First-principles data

## α-alumina in R-3c, rhombohedral, molybdenum interstitial defect (Mo_i), net spin 1 μB at charge +1 and 0 μB at charge 0
DD-r2SCAN results
(1+/0) CTL above the VBM: 7.26 eV
(1+/0) CTL below the CBM: 2.89 eV

## monoclinic hafnium oxide in P2_1/c, monoclinic, lead replacing hafnium (PbHf), charge +1, spin 1/2, about C1 symmetry, nucleus: O with 2 Hf at 2.05 to 2.16 Å and 1 Pb at 2.10 Å, 2.85 Å from the atom with the most spin
DD-PBE0 on HSE06 geometries results
¹⁷O A_iso: -2.98 MHz
anisotropic ¹⁷O hyperfine coupling constant b (A∥ = a + 2b): -4.57 MHz
quadrupolar coupling constant χ of oxygen-17: -4.86 MHz
Voronoi spin population of the atom: 0.023 electrons

## amorphous Ga-Zn oxide (Ga:Zn = 1:1), Zn atom (bonded to 4 O; 3.64 Å from the defect) at an O vacancy holding one H (charge +1; as H on metal; the missing O was bonded to 1 Ga and 3 Zn; nearest metals Zn at 1.7 Å, Zn at 2.0 Å, Ga at 2.1 Å, Zn at 2.9 Å and Ga at 3.4 Å)
LAK on r2SCAN geometries results
remark: such values missed their lab check; a learned potential made the glass; the sign means little, as η is near 1
⁶⁷Zn quadrupole coupling constant (C_Q): 28.5 MHz

## CuAu-I ordered GaInAs2 in P-4m2, tetragonal, pair made of sulfur replacing arsenic and beryllium replacing gallium (SAs–BeGa), In and Ga in alternate (001) planes (the real alloy is mostly random), charge 0, Cs symmetry, local vibrational mode: the 3rd highest of 3
PBEsol at r2SCAN's lattice results
ω_harm (64-site cell, 1 k-point): 355 1/cm

## surface reaction cyclo[CH(CH3)CH2CH2CH2CH2]* -> cyclo[C(CH3)CH2CH2CH2CH2]* + H* on Si-terminated ZrSi2(021) (cell setting with c < a < b)
optB88-vdW//rev-vdW-DF2 results
remark: not checked against measurements
reaction energy relative to isolated adsorbed species, without coadsorbate interactions: -0.37 eV

## YAG (Y3Al5O12) in Ia-3d, Ca on Y's site
r2SCAN with HSE06 band edges results
remark: a further charge may be stable; this method missed its lab check
most positive stable charge state: 0.00 e
lowest thermodynamically stable charge state: -1 e

## (100)-oriented silicon with 13.5 × 10¹⁴ fluorine atoms/cm² added to its bare p(2×2) asymmetric-dimer surface, one impact of a neutral 75 eV Ar atom, incident along the normal, aimed at a point 0.1 Å from the middle of the widest gap between the top atoms, on a line that passes 1.44 Å from F 0.5 Å below the top and 0.89 Å from Si 3.5 Å below the top, slab at 0 K, at the moment of the greatest force on the projectile
r2SCAN+rVV10 on r2SCAN geometries results
remark: not checked against measurements; one trajectory, not a mean
PE vs. resting slab + distant projectile: 33.00 eV

## gas-phase silylation Co(tmeda)Cl2 + SiH2Cl2 → Co(SiHCl2)(tmeda)Cl + HCl, tmeda: tetramethylethylenediamine
PW6B95-D3(BJ)//ωB97X-D3(BJ) results
remark: not checked against measurements
Δ‡H at 298 K (quartet path, vs. separated reactants): 131.3 kJ/mol